HSE06 predicts that baddeleyite-type HfO2 (at 6 GPa) has a calculated VBM–CBM gap of 5.80 eV. When HfO2 (monoclinic, P21/c) at ambient pressure is measured, the band gap is 6.0 eV (approximate).